{"compound": "BaNb2O6", "space_group": "Pbam", "method": "PBEsol", "elastic Debye temperature [K]": 451.5}
{"compound": "SrMg₃O₄", "space_group": "No. 65", "method": "PBEsol", "remark": "without LO-TO splitting", "top optical phonon [cm⁻¹]": 574}
{"compound": "Cd3SSeTe", "space_group": "Cm", "method": "HSE06", "theoretical smallest direct gap [eV]": 1.347}
{"compound": "Pb₄Ge₂SeTe₅", "space_group": "No. 156", "system": "at the lattice parameters of Pb₄Sn₂SeTe₅", "method": "r2SCAN", "theoretical smallest direct gap [eV]": 1.158}